DFT results

compound	symmetry	case	theory	remark	result	lab value
Rb<sub>2</sub>TcF<sub>6</sub>	P-3m1	-	DFT (r2SCAN)	-	mean Rb on-site force constant 36 N/m; mean Tc on-site force constant 669 N/m; mean F on-site force constant 126 N/m	-
NaHSO4	P21/c	-	hybrid DFT (HSE06)	-	ε<sub>inf</sub> 2.14; optical index n 1.46; Δn 0.031; reflectivity below the band gap 0.035; high-frequency polarizability α<sub>∞</sub> 5.42 Å³ per formula unit	NaHSO4 (triclinic, P-1): refractive index 1.459 (at 589 nm, single value)
BaYAuTe<sub>2</sub>Se	Cmcm	electrons as charge carriers	r2SCAN+SOC	The undoped crystal's own electrons and holes change the coefficient by 10 μV/K or more up to 10¹⁸ per cm³ at 900 K, and the second set's often at heavier doping and lower temperature too. Those values hang on the gap, and on giving electrons and holes the same relaxation time. r2SCAN usually makes a gap too narrow. HSE06 gives these bands a gap of 1.18 eV	thermoelectric power (TEP) at 300 K with doping of 1e+18 per cubic centimetre -454 uV/K; thermoelectric power (TEP) at 300 K with doping of 1e+19 per cubic centimetre -260 uV/K; thermoelectric power (TEP) at 300 K with doping of 1e+20 per cubic centimetre -99 uV/K; thermoelectric power (TEP) at 300 K with doping of 1e+21 per cubic centimetre -30 uV/K	-
La<sub>2</sub>ReO<sub>5</sub>	I4/m	T = 300 K	DFT (r2SCAN)	-	third-order force as a percentage of the second-order force for classical thermal displacements 15; percentage of the inverse lifetime of heat-carrying phonons due to four-phonon collisions 4; tunnelling contribution as a percentage of thermal conductivity 7	-
RuPS	P21/c	at 300 K	DFT (r2SCAN)	-	phonon frequency at which cumulative κ<sub>lat</sub> reaches 50% of the total 110 cm-1; phonon frequency at which cumulative κ<sub>lat</sub> reaches 90% of the total 210 cm-1	-
α-germanium nitride	-	-	DFT (r2SCAN)	-	mean Ge on-site force constant 477 N/m; mean N on-site force constant 373 N/m	-
tetragonal AcO2SeY	#99	for T = 300 K	DFT (r2SCAN)	-	κ<sub>L</sub> along a in a single 100 nm grain 9.1 W/(m·K); κ<sub>L</sub> ∥ b (within one 100 nm grain) 9.1 W/(m·K); c-axis lattice thermal conductivity of a single 100 nm grain 3.2 W/(m·K)	-
PbBi<sub>2</sub>CdO<sub>6</sub>	R3	-	DFT (r2SCAN)	-	average vibrational frequency of the lead atoms 132 cm-1; average vibrational frequency of the bismuth atoms 98 cm-1; average vibrational frequency of the cadmium atoms 128 cm-1; average vibrational frequency of the oxygen atoms 350 cm-1	-
InGaO<sub>3</sub>	R-3	In(3d) photoemission peak, reference: indium, in space group 139	DFT (r2SCAN)	-	BE relative to the VBM 442.45 eV; core-level ΔE<sub>b</sub> -1.45 eV; initial-state contribution to the core-level shift -3.15 eV; relaxation contribution to the binding energy shift 1.70 eV	-
TlAs<sub>2</sub>O<sub>6</sub>	P-31m	holes in the valence band	HSE06+SOC	-	thermoelectric power (TEP) at 300 K with doping of 1e+18 per cubic centimetre 680 uV/K; thermoelectric power (TEP) at 300 K with doping of 1e+19 per cubic centimetre 482 uV/K; thermoelectric power (TEP) at 300 K with doping of 1e+20 per cubic centimetre 288 uV/K; thermoelectric power (TEP) at 300 K with doping of 1e+21 per cubic centimetre 121 uV/K	-
Ca<sub>8</sub>N<sub>4</sub>S	F-43m	-	DFT (r2SCAN)	-	ε<sub>inf</sub> 7.59; phonon contribution to the static permittivity 7.56; optical index n 2.75; Δn 0.000; reflectivity below the band gap 0.218; high-frequency polarizability α<sub>∞</sub> 47.9 Å³ per formula unit	-
Mn<sub>3</sub>Al<sub>10</sub>	P6<sub>3</sub>/mmc	-	DFT (r2SCAN)	-	α<sub>a</sub> (300 K) 12.4 ppm/K; axial thermal expansivity (1/b)(db/dT) at 300 K 12.4 ppm/K; linear thermal expansion coefficient along the c axis at 300 K 16.5 ppm/K	-
Li<sub>4</sub>Ba<sub>3</sub>Sn<sub>8</sub>	C2/m	-	HSE06+SOC	-	undoped Seebeck coefficient along the third-best conducting direction at 300 K -11 uV/K; undoped Seebeck coefficient along the third-best conducting direction at 600 K -4 uV/K; undoped Seebeck coefficient along the third-best conducting direction at 900 K 12 uV/K	-
Cu3SbS4	Pmn21	at 300 K	DFT (r2SCAN)	-	phonon frequency at 50% of cumulative κ<sub>lat</sub> (grain size 100 nm) 50 cm-1; phonon frequency at 90% of cumulative κ<sub>lat</sub> (grain size 100 nm) 102 cm-1	-
strontium selenate	P2<sub>1</sub>/c	holes in the valence band	HSE06+SOC	The holes are so heavy that they may hop rather than move in bands, which the calculation assumes	thermoelectric power (TEP) at 600 K with doping of 1e+18 per cubic centimetre 823 uV/K; thermoelectric power (TEP) at 600 K with doping of 1e+19 per cubic centimetre 624 uV/K; thermoelectric power (TEP) at 600 K with doping of 1e+20 per cubic centimetre 426 uV/K; thermoelectric power (TEP) at 600 K with doping of 1e+21 per cubic centimetre 228 uV/K	-
CaCuBi	P6<sub>3</sub>/mmc	-	r2SCAN+SOC	The undoped crystal's own electrons and holes change the coefficient by 10 μV/K or more up to 10²⁰ per cm³ at 300 K, up to 10²⁰ at 600 K and up to 10²⁰ at 900 K, and the second set's often at heavier doping and lower temperature too. Those values, of which some even have their sign reversed, hang on the overlap, and on giving electrons and holes the same relaxation time. r2SCAN can close a real gap	undoped Seebeck coefficient at 300 K -40 uV/K; undoped Seebeck coefficient at 600 K -51 uV/K; undoped Seebeck coefficient at 900 K -50 uV/K	-